DFT results

Compound; Case; Functional; Remark; Result
freestanding ZrO₂ membrane with (111) faces and 5 cation layers, derived from the centrosymmetric Pbcn polymorph; hkl relative to a 5.0 Å × 5.6 Å × 5.2 Å cell, unpassivated; r²SCAN+rVV10; "not checked against measurements; the Pbcn crystal isn't quite a minimum; it may have no barrier to the lower form; only metastable"; "CN_eff (cation layer 1 from the surface, two-face average) 4.9; CN_eff (cation layer 2 from the surface, two-face average) 5.8; CN_eff (cation layer 3 from the surface, two-face average) 5.8"
freestanding polar orthorhombic (Pmn2_1) HfO₂ (110) slab with 5 cation layers; bare slab, lateral cell dimensions optimized, areas based on the original cut, indices in the 3.4 × 5.1 × 3.8 Å basis; r²SCAN+rVV10; "not checked against measurements; the film left that phase as it relaxed, and what it became depends on the search"; "CN_eff (cation layer 1 from the surface, two-face average) 6.6; CN_eff (cation layer 2 from the surface, two-face average) 7.2; CN_eff (cation layer 3 from the surface, two-face average) 6.9"
free-standing (011) slab of monoclinic (P21/c) Hf₀.₅Zr₀.₅O₂ with 8 cation layers; hafnium planes alternating with zirconium planes, each surface carrying 3 NH in place of 3 O per 38 Å² cell; r²SCAN+rVV10; "not checked against measurements; sensitive to the arrangement of H"; "effective coordination number (ECoN) of cation layer 1 from the higher-vacuum-level surface 5.3; effective coordination number (ECoN) of cation layer 2 from the higher-vacuum-level surface 6.3; effective coordination number (ECoN) of cation layer 3 from the higher-vacuum-level surface 6.7; effective coordination number (ECoN) of cation layer 4 from the higher-vacuum-level surface 6.7; effective coordination number (ECoN) of cation layer 5 from the higher-vacuum-level surface 6.7; effective coordination number (ECoN) of cation layer 6 from the higher-vacuum-level surface 6.7"